Simulation summary

TaVSi₂As₂ (space group P4mm, #99) was studied in HSE06, where its theoretical VBM–CBM gap equals 0.00 eV. Within r2SCAN+SOC, La5Ga2 (space group Ibam) is found to have a mean density of states in a window of roughly ±0.4 eV centred on E_F of 1.077 states/eV per atom. InAlS₂ (space group Ima2, #46) was studied in LDA, where its theoretical VBM–CBM gap equals 1.29 eV. Within PBEsol+D3(BJ), the (001) surface of CaBi2O4 (space group C2/m) (18.3 Å film) is found to have a conduction band minimum below the vacuum level of 3.62 eV. Within PET-OMat-S (machine-learned potential), AuCu4Ag2In2 (space group C2/m) is found to have a volume per atom of 16.1 A^3/atom. A neutral N-on-Sc antisite defect (N_Sc) (next to 3 C) in Sc₄Ga₂CN (space group P3̄m1, #164) (32-atom cell, from the pure elements) was studied in SG4 (remark: doubtful: it includes the strain energy of another functional's geometry), where its ΔE_f equals 5.56 eV. A substitutional Pd impurity at the Rh site (Pd_Rh) (site 2 of 3) in La₂Rh₄AgAs₃ (space group C222, #21) (1 in 12) was studied in r2SCAN+SOC, where its mean density of states in a window of roughly ±0.4 eV centred on E_F equals 0.545 states/eV per atom. Ti3Mo5 (space group Im-3m) was studied in SCAN+rVV10, where its mean density of states in a window of roughly ±0.4 eV centred on E_F equals 1.164 states/eV per atom. Within HSE06, a thin film exposing the (110) face of InGaBi₂ (about 13 Å thick (on the ordered crystal's own axes), with Sb for the outermost Bi) (remark: doubtful) is found to have a mean density of states in a window of roughly ±0.2 eV centred on E_F of 0.339 states/eV per atom. Within PBEsol, a thin film exposing the (112̄0) face of LaAuAs (about 9 Å thick (on the ordered crystal's own axes), with Ni for the outermost Au) is found to have a mean density of states in a window of roughly ±0.2 eV centred on E_F of 0.506 states/eV per atom. Pt₄Se₃SO₁₆ (space group Imm2, #44) was studied in r2SCAN+D3(BJ), where its hole effective mass (harmonic mean over directions) equals 2.550 mₑ. Within r2SCAN, a substitutional Mg impurity at the Bi site (Mg_Bi) in caesium silver bismuth bromide (space group Fm3̄m, #225) (1 in 4) is found to have a lattice parameter a of 11.21 Å, an average of the 6 shortest interatomic distances from the doping site of 2.715 Å and an atomic volume change ΔΩ/Ω_0 of -3.552 %.